{"compound": "reaction Ru(PhEt)(chd)* → Ru(cyclo[CH2CHCHCHCHCH])(PhEt)* + H* on Ru(10-15)", "system": "PhEt: ethylbenzene, chd: 1,3-cyclohexadiene", "method": "harmonic transition-state theory on r²SCAN+rVV10//rev-vdW-DF2", "remark": "the same calculation in rev-vdW-DF2 missed its lab check on barriers; a bond is so stretched that an adsorbate may be little more than its pieces", "log10 k_fwd (s⁻¹) at 200 °C": 10.8, "log10 k_fwd (s⁻¹) at 300 °C": 11.2, "log10 k_fwd (s⁻¹) at 400 °C": 11.5}
{"compound": "the reaction MoCp2* + H* → Mo(Cp)* + CpH* on Mo(321)", "method": "harmonic transition-state theory on r²SCAN+rVV10//rev-vdW-DF2", "remark": "the same calculation in rev-vdW-DF2 missed its lab check on barriers; the saddle is only one stage's, and another may be higher; the barrier may be far too high, as the path may not begin at the reactant's lowest pose; DFT didn't follow the whole path; the saddle is mainly another motion than the bond's breaking", "log10 of the forward rate constant in s⁻¹ at 200 °C, per site at unit coverages": -4.6, "log10 of the forward rate constant in s⁻¹ at 300 °C, per site at unit coverages": -1.6, "log10 of the forward rate constant in s⁻¹ at 400 °C, per site at unit coverages": 0.6, "300 °C reverse rate constant per site at unit coverages, log10(k/s⁻¹)": 5.4}
{"compound": "elementary step CH3OH* + * → CH3O* + H* on Rh(111)", "method": "harmonic transition-state theory on optB88-vdW//rev-vdW-DF2", "remark": "the same calculation in rev-vdW-DF2 missed its lab check on barriers", "log10 k_fwd (s⁻¹) at 200 °C": 5.7, "log10 k_fwd (s⁻¹) at 300 °C": 6.9, "log10 k_fwd (s⁻¹) at 400 °C": 7.8, "300 °C reverse rate constant per site at unit coverages, log10(k/s⁻¹)": 5.3, "log10 of the reactive sticking coefficient at 300 °C": -3.4}
{"compound": "splitting of surface-bound Rh(CH3C(O)CC(CH3)O)(CO)2 into Rh(CO)2 and CH3C(O)CC(CH3)O adsorbates on the aluminum/rhodium-terminated (110) face of RhAl", "method": "harmonic transition-state theory on RPBE//rev-vdW-DF2", "log10 k_fwd (s⁻¹) at 200 °C": 11.6, "log10 k_fwd (s⁻¹) at 300 °C": 11.7, "log10 k_fwd (s⁻¹) at 400 °C": 11.8, "300 °C reverse rate constant per site at unit coverages, log10(k/s⁻¹)": 6.8}
{"compound": "surface step Ir(CH2CHCH2)(CO)3* + O* → Ir(CH2CCH2)(CO)3* + OH* on the (111) face of iridium", "method": "harmonic transition-state theory on r²SCAN+rVV10//rev-vdW-DF2", "remark": "the same calculation in rev-vdW-DF2 missed its lab check on barriers; a bond is so stretched that an adsorbate may be little more than its pieces; a ligand is bound by another atom than usual; the barrier may be far too high, as the path may not begin at the reactant's lowest pose", "log10 of the forward rate constant in s⁻¹ at 200 °C, per site at unit coverages": -2.2, "log10 of the forward rate constant in s⁻¹ at 300 °C, per site at unit coverages": 0.5, "log10 of the forward rate constant in s⁻¹ at 400 °C, per site at unit coverages": 2.4}